[r2SCAN+rVV10] AcCrS3 (R-3c): electron effective mass m* = 0.66 mₑ
[r²SCAN] NaLuSi (F-43m, No. 216): mass per unit volume = 4.90 g/cc, E_coh = 3.59 eV/atom